When BaLa₂F₈ (C2/m, no. 12) is calculated with r2SCAN+SOC, the valence-band spin-splitting energy is 0.00 meV, the valence-band linear Rashba/Dresselhaus spin-splitting coefficient is 0.00 eV Å, the conduction-electron spin splitting is 0.00 meV and the CB spin-splitting coefficient α is 0.00 eV Å.
We ran r2SCAN on MgAuAl (Pnma) and found that its mean Bader atomic volume of magnesium is 6.3 Å3, its mean Bader atomic volume of gold is 38.0 Å3 and its mean Bader atomic volume of aluminum is 9.6 Å3.
When CsRb₂Br₃ (P3̄m1, no. 164) is calculated with r2SCAN+rVV10, the magnitude of e²qQ/h at the Rb site is 1.85 MHz and the highest-frequency Rb NQR line is 0.926 MHz.
When TaNb₄Ni₄P₄ (I4/m, no. 87) is calculated with r2SCAN, the magnitude of e²qQ/h at the Nb site is 30.5 MHz, the highest-frequency Nb NQR line is 5.03 MHz, the EFG Vzz (Ni) is -2.59 ×10²¹ V/m², the ηQ(Ni) is 0.45, the magnitude of e²qQ/h at the Ni site is 10.1 MHz and the highest-frequency Ni NQR line is 5.24 MHz.
When MgGa₂Te₃Se (P1, no. 1) is calculated with r2SCAN+rVV10 shifted to the HSE06 gap, the refractive index for 589 nm light polarised at an angle of 42° to the b-axis is 2.99, the n (λ = 589 nm, E at 42° to a) is 3.08 and the refractive index n for 589 nm light polarised at 39° to the c axis is 3.13.
When Ni₄Al (I4/m, no. 87) is calculated with r2SCAN, the formation energy is -0.29 eV per atom.
When TaNbNiP (P21/m) is calculated with r2SCAN, the intensity reflection coefficient at 450 nm is 49 %, the intensity reflection coefficient at 550 nm is 51 %, the intensity reflection coefficient at 633 nm is 53 % and the intensity reflection coefficient at 650 nm is 53 %.
We ran r2SCAN+U on Sr2ZrVO6 (Pnma) and found that its largest spin magnetic moment in an atom-centered sphere is 0.76 Bohr magnetons and its energy of the lowest competing magnetic order relative to the lowest altermagnetic order is -14 meV per magnetic atom.
When C40H34N4 (P-1) is calculated with r2SCAN+SOC, the valence-band spin-splitting energy is 0.00 meV, the valence-band linear Rashba/Dresselhaus spin-splitting coefficient is 0.00 eV Å, the conduction-electron spin splitting is 0.00 meV and the CB spin-splitting coefficient α is 0.00 eV Å.
When K₂LiGeBr₅ (Cmc2₁, no. 36) is calculated with r2SCAN+rVV10, the energy separation ΔE to the next valence band is 0.09 eV.
We ran r2SCAN shifted to the HSE06 gap on MgNb₂O₆ (C2/m, no. 12) and found that its RI (long-wavelength limit) is 2.04, its high-frequency relative permittivity is 4.17, its 589 nm refractive index is 2.09, its long-wavelength refractive-index anisotropy is 0.203, its Δn at 589 nm is 0.220 and its V-number is 33.
We ran r2SCAN+U+rVV10 shifted to the HSE06 gap on CsFeH₃CP₂O₁₀ (P2₁/c, no. 14) and found that its lowest photon energy with direct absorption coefficient α_dir ≥ 1 μm⁻¹ is 4.18 eV, its calculated optical absorption onset relative to Eg is 0.00 eV, its lowest photon energy with direct absorption coefficient α_dir ≥ 10 μm⁻¹ is 4.61 eV, its linear absorption coefficient (direct transitions, 589 nm) is 0.00 per μm and its maximum theoretical PV efficiency for a 0.5-micrometer-thick absorber (direct absorption only) is 0.0 %.
We ran r2SCAN+U on ZnCoO(PO₄) (P1̄, no. 2) and found that its effective electron mass m*e (∥ [111̄]) is 1.3 m_0 and its electron mass 3° off the [111] direction is 6.5 m_0.
We ran HSE06 on SrRu2O8 (R-3) and found that its calculated min. direct gap is 1.38 eV.
We ran r2SCAN on FeCo₁₅Ni₄ (P4/mmm, no. 123) and found that its V/N is 10.8 A^3/atom.
We ran r2SCAN+U on Sr₃Co₃O₈ (Cm, no. 8) and found that its formation energy is -2.00 eV per atom.
When MgSnAsP (Cc, no. 9) is calculated with r2SCAN+rVV10, the density-of-states mass of conduction electrons is 0.13 m_0, the effective conduction band density of states (300 K) is 1.2e+18 per cm³, the E_CB2 − E_CB1 is 0.34 eV, the hole effective mass is 0.51 m_0, the effective hole mass for density of states calculations is 0.68 m_0 and the Nv at 300 K is 1.4e+19 per cm³.
When Ba₂CeFe₂O₆ (R3̄m, no. 166) is calculated with r2SCAN+U, the calculated band gap is 1.56 eV.
We ran r2SCAN on AuAsSe (P1, no. 1) and found that its L* is 73, its redness (a*) is 1, its CIELAB b* is 6 and its chroma C* is 6.
When Na₂CuHgF₆ (P2₁/c, no. 14) is calculated with r2SCAN shifted to the HSE06 gap, the lowest photon energy with direct absorption coefficient α_dir ≥ 1 μm⁻¹ is 4.22 eV, the calculated optical absorption onset relative to Eg is 0.07 eV, the lowest photon energy with direct absorption coefficient α_dir ≥ 10 μm⁻¹ is 5.67 eV, the linear absorption coefficient (direct transitions, 589 nm) is 0.00 per μm and the maximum theoretical PV efficiency for a 0.5-micrometer-thick absorber (direct absorption only) is 0.0 %.
When Mg₄RhCu₃ (P4/mmm, no. 123) is calculated with r2SCAN, the ρλ product along the least favorable axis is 11.0 ×10⁻¹⁶ Ω m².
We ran r2SCAN on A15 V₃Ga and found that its intensity reflection coefficient at 450 nm is 56 %, its intensity reflection coefficient at 550 nm is 58 %, its intensity reflection coefficient at 633 nm is 56 % and its intensity reflection coefficient at 650 nm is 55 %.
When ScZr₄As₅ (Immm, no. 71) is calculated with r2SCAN, the V/N is 20.3 A^3/atom.
When MoN₂F₅ (Immm, no. 71) is calculated with HSE06, the calculated min. direct gap is 2.11 eV.
We ran r2SCAN+rVV10 on C₁₂H₇N₃OS (Cc, no. 9) and found that its C44 is 4.9 GPa, its C55 is 5.1 GPa, its C66 is 6.0 GPa, its C15 is -0.7 GPa, its C25 is 0.4 GPa and its C35 is 1.5 GPa.
We ran r2SCAN on LaCuTa₂O₇Cl (P4/mmm, no. 123) and found that its cohesive energy with SOC is 6.44 eV per atom.
We ran r2SCAN+rVV10 on K₅TlBr₆ (C2/m, no. 12) and found that its electron effective mass is 0.90 m_0.
We ran r2SCAN on ErTm₅N₆ (C2/m, no. 12) and found that its V/N is 13.7 A^3/atom.
We ran r2SCAN+SOC on Cs₄Os₂OCl₁₀ (Pbca, no. 61) and found that its valence-band spin-splitting energy is 0.00 meV, its valence-band linear Rashba/Dresselhaus spin-splitting coefficient is 0.00 eV Å, its conduction-electron spin splitting is 0.00 meV and its CB spin-splitting coefficient α is 0.00 eV Å.
We ran r2SCAN on CaLa2Y6 (P-1) and found that its formation energy is 0.04 eV per atom.
We ran r2SCAN on V₂FeRuAs₂ (Pm, no. 6) and found that its mh* (13° from a*) is 0.94 m_0, its b-axis hole mass mh,b is 1.1 m_0 and its m* of holes at 13° from the c-axis is 1.4 m_0.
When C₁₆H₃₂O₄ (P1̄, no. 2) is calculated with r2SCAN+rVV10, the number of electrons in occupied 2p states per C atom is 3.0, the occupied C 2p band center relative to the valence band maximum is -3.90 eV, the number of electrons in occupied 1s states per H atom is 0.8, the occupied H 1s band center relative to the valence band maximum is -4.61 eV, the number of electrons in occupied 2p states per O atom is 4.4 and the occupied O 2p band center relative to the valence band maximum is -2.87 eV.